crystal & space group & case & method & remark & result & experiment \\
\hline
Ti2Ge3Si & Pmma & - & DFT-r2SCAN & - & density 6.06 g/cm³; energy above competing phases 54 meV/atom; cohesive energy 4.71 eV/atom; states at Fermi level 0.24 per eV per atom & - \\
ordered IrSb₁.₅As₁.₅ & R-3 & - & r2SCAN+rVV10 & - & shear modulus 81 GPa; Young's modulus 201 GPa & - \\
CaNdNiTaO6 & Pc & - & r2SCAN+U & without LO-TO splitting & highest zone-center phonon 778 cm⁻¹ & - \\
Ta₄C₅ (tantalum carbide) & I4/m & (100) facet & DFT-r2SCAN & - & surface energy 1.77 J/m² & - \\
In4Al4SbAs7 & P2221 & - & r2SCAN+rVV10 & - & calculated band gap 1.05 eV & - \\
Ba-La-Cu-Au compound Ba₂La₂Cu₅Au & P-3m1 & - & DFT-r2SCAN & - & surface energy of the lowest termination of the easiest face 0.24 J/m²; work function of the lowest termination of the easiest face 2.52 eV & - \\
La₃TaS₇ (lanthanum tantalum sulfide) & P6₃ & - & DFT-r2SCAN & - & bulk modulus 56 GPa & - \\
Lu₃Y₃NiCuGe₄(010) & P2/c & - & RPBE & on (010), next to Cu and Y & barrier to splitting gaseous N2 in RPBE 0.07 eV; barrier to splitting adsorbed N2 in RPBE 1.25 eV; transition-state energy for splitting N2 in RPBE 0.07 eV & - \\
TlGa₂N₃ (thallium gallium nitride) & Cmc2₁ & - & DFT-r2SCAN & - & formation energy -0.13 eV per atom & - \\
Cu₂CdSnTe₂Se₂ & Fmm2 & H interstitial (Hᵢ) & r2SCAN+rVV10, against HSE06's band edges & - & formation energy of interstitial H⁺ at the valence-band top 1.26 eV & - \\
BiGaSe₃ (bismuth gallium selenide) & Ama2 & Se monovacancy (V_Se) & the study of a defect in HSE06 (with r2SCAN+rVV10's lattice and size correction) & - & distance of the anion vacancy's deepest level from a band edge, by HSE06 0.71 eV; defect's donor level by HSE06, below the conduction-band bottom 1.21 eV & - \\
HfO₂ (hafnium oxide) & C2/m & - & DFT-r2SCAN & - & calculated band gap 5.49 eV & HfO2 (phase not stated): band gap = 5.5 eV \\
Gd2V2O2Se3 & C2/m & (10-1) surface & DFT-r2SCAN & - & surface energy 0.84 J/m² & - \\
AlSiTe & R-3m & - & DFT-r2SCAN & - & magnetic moment 0.00 μB per atom & - \\
PrGaO₃ (praseodymium gallium oxide) & R-3c & - & DFT-HSE06 & 4f moments left out & magnetic moment 0.00 μB per atom & - \\
TiSi₁₀P₁₂ & P3m1 & - & DFT-HSE06 & - & calculated least direct gap 1.14 eV & - \\
Na-Y-Cd compound Na₂Y₂Cd₃ & I4/mmm & - & r2SCAN+rVV10 & - & volume 26.9 Å³ per atom & - \\
Ni₃GaSb (nickel gallium antimonide) & P-6m2 & - & DFT-r2SCAN & - & magnetic moment 0.00 μB per atom & - \\
Zn₃AsTe₂(100) & Pbca & - & r2SCAN+rVV10 & - & surface energy 0.41 J/m² & - \\
SiSe₂ & I-42d & - & DFT-HSE06 & - & calculated least direct gap 3.51 eV & - \\
Th₂U₂Hf₅P₁₀ (thorium uranium hafnium phosphide) & P-1 & - & DFT-r2SCAN & - & volume 21.5 Å³ per atom & - \\
Mg-Fe-Ir-Be compound MgFe₂Ir₄Be & I4₁/amd & - & DFT-r2SCAN & - & largest atomic moment 3.34 μB; magnetisation 0.92 T; size of the spin polarisation at Fermi level 69 %; lead of parallel spins over the best other order 93 meV per magnetic atom & - \\
GeS & Pmc2₁ & - & DFT-r2SCAN & - & formation energy -0.23 eV per atom & GeS (Pnma): formation enthalpy = -69 kJ/mol, or -0.358 eV/atom (298 K) \\
SrSnTe₂ (strontium tin telluride) & Pm & - & DFT-r2SCAN & - & volume 36.4 Å³ per atom & - \\
GdPd₁₅PSe₃₁ & P1 & - & r2SCAN+rVV10 & the magnetic order is undecided & largest atomic moment 7.00 μB; magnetisation 0.08 T; lead of parallel spins over the best other order 0.0 meV per magnetic atom & - \\
MgGa2GeN4 & I-42m & - & DFT-r2SCAN & - & density 5.27 g/cm³; energy above competing phases 24 meV/atom; cohesive energy 4.47 eV/atom & - \\
La3NiBi & Pnma & - & DFT-r2SCAN & - & bulk modulus 45 GPa & - \\
Sc₄V₆C₉ (scandium vanadium carbide) & P2/m & (211) facet & DFT-r2SCAN & - & work function 3.78 eV & - \\
BeGeN₂ & P2₁ & - & DFT-HSE06 & - & volume 9.1 Å³ per atom & - \\
Mg16GeTe18 & P3 & - & r2SCAN+rVV10 & - & volume 33.6 Å³ per atom & - \\
Ho₃Cu₃AlSi₂ (holmium copper aluminum silicide) & Amm2 & - & DFT-r2SCAN & - & mean energy of a set of vacancies 1.84 eV & - \\
ZnIBr & Pmmn & - & rev-vdW-DF2 & - & volume 32.3 Å³ per atom & - \\